Formula; Space group; Case; Method; N(E) within ~0.4 eV of E_F [states/eV per atom]
Ba2Pd5B4; C2/m; N substituting for B (9-fold site), 1 in 12; r2SCAN; 0.248